First-principles data

BaCoIrAs2 [F222] by PBEsol+SOC => DOS within ~0.4 eV of E_F 0.676 states/eV per atom